Simulation summary

crystal & symmetry & theory & remark & calculated direct band gap [eV] & bandgap calculated with spin–orbit coupling (SOC) [eV] \\
\hline
RbNdTe₄ & P4/nbm, #125 & HSE06 & 4f levels left out & 1.57 & 0.74 \\